Formula; System; Method; Remark; Result
amorphous multicomponent oxide with In, Ga and Zn cations in a mole ratio of 1:4:1; "O atom (of a hydroxyl; neighbours Ga at 1.90 Å (which has 4 O), Ga at 2.05 Å (5 O); H at 0.984 Å; 0.98 Å from the defect) at interstitial H (charge +1; as a hydroxyl; nearest metals Ga at 2.4 Å, Ga at 2.4 Å, Ga at 2.8 Å, Zn at 3.0 Å and Ga at 3.1 Å)"; HSE06 on r2SCAN geometries; "such values missed their lab check; a learned potential made the glass"; "nuclear quadrupole coupling constant C_Q of ¹⁷O -5.60 MHz; EFG tensor asymmetry 0.73"
amorphous In-Ga oxide (In:Ga = 2:1); "O atom (bonded to 3 In and 1 Ga; 3.28 Å from the defect) at an O vacancy (charge 0; the missing O was bonded to 2 In and 1 Ga; nearest metals In at 1.7 Å, In at 1.9 Å, Ga at 2.0 Å, In at 3.6 Å and In at 3.8 Å)"; HSE06 on r2SCAN geometries; "such values missed their lab check; a learned potential made the glass"; nuclear quadrupole coupling constant C_Q of ¹⁷O -4.76 MHz
amorphous Ga-Zn oxide (Ga:Zn = 1:1); "O atom (of a hydroxyl; neighbours Zn at 1.96 Å (which has 4 O), Ga at 2.11 Å (5 O), Zn at 2.27 Å (5 O); H at 0.974 Å; 0.97 Å from the defect) at interstitial H (charge -1; as a hydroxyl; nearest metals Zn at 2.4 Å, Zn at 2.5 Å, Ga at 2.6 Å, Ga at 2.8 Å and Zn at 3.0 Å)"; HSE06 on r2SCAN geometries; "such values missed their lab check; a learned potential made the glass; metals trap two of the electrons; includes a lasting rearrangement of the glass"; "nuclear quadrupole coupling constant C_Q of ¹⁷O -5.91 MHz; EFG tensor asymmetry 0.18"
amorphous In-Ga-Zn oxide (In:Ga:Zn = 5:1:3); "O atom (bonded to 3 In and 1 Zn; 3.86 Å from the defect) at interstitial H (charge +1; as a hydroxyl; nearest metals Zn at 2.4 Å, Zn at 2.5 Å, Zn at 2.5 Å, In at 2.6 Å and In at 2.7 Å)"; r2SCAN; "such values missed their lab check; a learned potential made the glass; the structure isn't a minimum in HSE06; includes a lasting rearrangement of the glass"; "nuclear quadrupole coupling constant C_Q of ¹⁷O -2.76 MHz; EFG tensor asymmetry 0.72"
indium gallium oxide (amorphous, 1 In per 2 Ga); "O atom (bonded to 2 In and 1 Ga; to 1 In and 2 Ga without the defect; 2.37 Å from the defect) at an O vacancy (charge +2; the missing O was bonded to 2 In and 1 Ga; nearest metals Ga at 2.1 Å, In at 2.2 Å, In at 2.4 Å, Ga at 2.9 Å and Ga at 3.4 Å)"; r2SCAN; "such values missed their lab check; a learned potential made the glass"; "nuclear quadrupole coupling constant C_Q of ¹⁷O 5.98 MHz; EFG tensor asymmetry 0.60"
amorphous In-Ga-Zn oxide (In:Ga:Zn = 1:2:1); O atom (bonded to 2 Ga and 2 Zn at 1.85 to 2.17 Å), defect-free, quenched sample 8; LAK on r2SCAN geometries; "such values missed their lab check; a learned potential made the glass"; nuclear quadrupole coupling constant C_Q of ¹⁷O -1.85 MHz
indium gallium oxide (amorphous, 1 In per 5 Ga); "O atom (bonded to 2 In and 1 Ga; 3.09 Å from the defect) at interstitial H (charge -1; as a hydroxyl; nearest metals Ga at 2.5 Å, In at 2.7 Å, Ga at 2.7 Å, Ga at 2.9 Å and Ga at 2.9 Å)"; HSE06 on r2SCAN geometries; "such values missed their lab check; a learned potential made the glass; metals trap two of the electrons, and in HSE06 such forms are almost never as stable as charge +1"; nuclear quadrupole coupling constant C_Q of ¹⁷O 6.14 MHz
amorphous Ga-Zn oxide (Ga:Zn = 2:1); "O atom (bonded to 2 Ga and 1 Zn; 3.41 Å from the defect) at an O vacancy (charge +2; the missing O was bonded to 2 Ga and 1 Zn; nearest metals Zn at 1.9 Å, Ga at 1.9 Å, Ga at 3.0 Å, Zn at 3.3 Å and Ga at 3.5 Å)"; r2SCAN; "such values missed their lab check; a learned potential made the glass"; "nuclear quadrupole coupling constant C_Q of ¹⁷O 5.65 MHz; EFG tensor asymmetry 0.79"
amorphous multicomponent oxide with In, Ga and Zn cations in a mole ratio of 3:2:1; "O atom (of a hydroxyl; neighbours Ga at 1.93 Å (which has 4 O), In at 2.33 Å (6 O), In at 2.60 Å (6 O); H at 0.973 Å; 0.97 Å from the defect) at interstitial H (charge +1; as a hydroxyl; nearest metals Ga at 2.4 Å, Zn at 2.7 Å, In at 2.7 Å, Ga at 2.8 Å and In at 3.2 Å)"; LAK on r2SCAN geometries; "such values missed their lab check; a learned potential made the glass"; "nuclear quadrupole coupling constant C_Q of ¹⁷O -6.16 MHz; EFG tensor asymmetry 0.70"
indium zinc oxide (amorphous, 2 In per 1 Zn); "O atom (bonded to 3 In and 1 Zn; 3.69 Å from the defect) at interstitial H (charge +1; as a hydroxyl; nearest metals In at 2.6 Å, In at 2.6 Å, In at 2.9 Å, In at 3.4 Å and In at 3.5 Å)"; HSE06 on r2SCAN geometries; "such values missed their lab check; a learned potential made the glass"; nuclear quadrupole coupling constant C_Q of ¹⁷O -1.63 MHz
indium zinc oxide (amorphous, 1 In per 2 Zn); "O atom (bonded to 1 In and 3 Zn; 3.82 Å from the defect) at interstitial H (charge -1; as H on metal; nearest metals Zn at 1.8 Å, In at 2.0 Å, Zn at 2.8 Å, Zn at 3.0 Å and In at 3.0 Å)"; LAK on r2SCAN geometries; "such values missed their lab check; a learned potential made the glass; usually not the lowest form at this charge"; nuclear quadrupole coupling constant C_Q of ¹⁷O 2.78 MHz
indium gallium oxide (amorphous, 1 In per 1 Ga); O atom (bonded to 1 In and 2 Ga at 1.83 to 2.09 Å), sample 8, generated by quenching, no defect introduced; LAK on r2SCAN geometries; "such values missed their lab check; a learned potential made the glass"; nuclear quadrupole coupling constant C_Q of ¹⁷O 5.31 MHz
gallium zinc oxide (amorphous, 5 Ga per 1 Zn); O atom (bonded to 3 Ga at 1.86 to 1.88 Å), sample 7, generated by quenching, no defect introduced; r2SCAN with semicore states; "such values missed their lab check; a learned potential made the glass"; nuclear quadrupole coupling constant C_Q of ¹⁷O 6.20 MHz
amorphous In-Zn oxide (In:Zn = 5:1); "O atom (bonded to 2 In and 1 Zn; 3.63 Å from the defect) at an O vacancy holding one H (charge +1; as H on metal; the missing O was bonded to 4 In; nearest metals In at 2.0 Å, In at 2.4 Å, In at 2.5 Å, In at 2.7 Å and Zn at 3.1 Å)"; LAK on r2SCAN geometries; "such values missed their lab check; a learned potential made the glass"; nuclear quadrupole coupling constant C_Q of ¹⁷O 4.79 MHz
amorphous multicomponent oxide with In, Ga and Zn cations in a mole ratio of 2:3:1; "O atom (bonded to 3 In and 1 Zn; 2.62 Å from the defect) at an O vacancy (charge 0; the missing O was bonded to 3 In and 1 Ga; nearest metals In at 1.7 Å, In at 2.3 Å, Ga at 2.5 Å, Ga at 2.8 Å and In at 2.8 Å)"; HSE06 on r2SCAN geometries; "such values missed their lab check; a learned potential made the glass"; nuclear quadrupole coupling constant C_Q of ¹⁷O -2.90 MHz
amorphous multicomponent oxide with In, Ga and Zn cations in a mole ratio of 3:1:1; "O atom (bonded to 2 In and 2 Ga; 3.83 Å from the defect) at an O vacancy holding two H (charge +2; as one H on metal and a hydroxyl; the missing O was bonded to 2 In and 1 Ga; nearest metals Ga at 1.7 Å, In at 2.3 Å, In at 2.9 Å, In at 3.3 Å and Zn at 3.4 Å)"; HSE06 on r2SCAN geometries; "such values missed their lab check; a learned potential made the glass; includes a lasting rearrangement of the glass"; nuclear quadrupole coupling constant C_Q of ¹⁷O 3.22 MHz
gallium zinc oxide (amorphous, 1 Ga per 2 Zn); "O atom (neighbours Ga at 1.89 Å (which has 4 O), Zn at 2.00 Å (4 O), Zn at 2.04 Å (3 O), Zn at 2.11 Å (5 O); 2.8 Å from the defect) at an O vacancy (charge +2; the missing O was bonded to 1 Ga and 3 Zn; nearest metals Zn at 2.1 Å, Zn at 2.3 Å, Zn at 2.5 Å, Ga at 3.1 Å and Zn at 3.3 Å)"; r2SCAN; "such values missed their lab check; a learned potential made the glass; includes a lasting rearrangement of the glass"; "nuclear quadrupole coupling constant C_Q of ¹⁷O -4.29 MHz; EFG tensor asymmetry 0.46"
amorphous In-Ga-Zn oxide (In:Ga:Zn = 2:1:3); O atom (bonded to 1 In and 3 Zn at 1.90 to 2.06 Å), defect-free, quenched sample 3; LAK on r2SCAN geometries; "such values missed their lab check; a learned potential made the glass"; nuclear quadrupole coupling constant C_Q of ¹⁷O 1.60 MHz
amorphous multicomponent oxide with In, Ga and Zn cations in a mole ratio of 1:1:4; "O atom (bonded to 2 In and 2 Zn; 3.92 Å from the defect) at interstitial H (charge +1; as a hydroxyl; nearest metals Zn at 2.4 Å, Zn at 2.5 Å, Zn at 2.5 Å, Zn at 2.7 Å and In at 3.2 Å)"; r2SCAN; "such values missed their lab check; a learned potential made the glass"; "nuclear quadrupole coupling constant C_Q of ¹⁷O -1.36 MHz; EFG tensor asymmetry 0.57"
In2O3 in the amorphous state; O atom (bonded to 4 In at 2.13 to 2.32 Å), sample 5, generated by quenching, no defect introduced; LAK on r2SCAN geometries; "such values missed their lab check; a learned potential made the glass"; nuclear quadrupole coupling constant C_Q of ¹⁷O -2.39 MHz
amorphous multicomponent oxide with In, Ga and Zn cations in a mole ratio of 1:3:6; "O atom (bonded to 3 Zn; 3.21 Å from the defect) at an O vacancy (charge +2; the missing O was bonded to 4 Zn; nearest metals Zn at 2.4 Å, Zn at 2.8 Å, Zn at 3.0 Å, Zn at 3.1 Å and Ga at 3.6 Å)"; HSE06 on r2SCAN geometries; "such values missed their lab check; a learned potential made the glass; includes a lasting rearrangement of the glass"; nuclear quadrupole coupling constant C_Q of ¹⁷O 5.60 MHz
amorphous In-Ga-Zn oxide (In:Ga:Zn = 2:1:2); "O atom (bonded to 1 In, 1 Ga and 1 Zn; 2.71 Å from the defect) at interstitial H (charge +1; as a hydroxyl; nearest metals Zn at 2.3 Å, Ga at 2.5 Å, Zn at 2.5 Å, In at 2.7 Å and Ga at 2.9 Å)"; LAK on r2SCAN geometries; "such values missed their lab check; a learned potential made the glass"; nuclear quadrupole coupling constant C_Q of ¹⁷O 4.26 MHz
amorphous In-Ga oxide (In:Ga = 3:1); O atom (bonded to 3 Ga at 1.85 to 2.06 Å), defect-free, quenched sample 8; LAK on r2SCAN geometries; "such values missed their lab check; a learned potential made the glass"; nuclear quadrupole coupling constant C_Q of ¹⁷O 4.72 MHz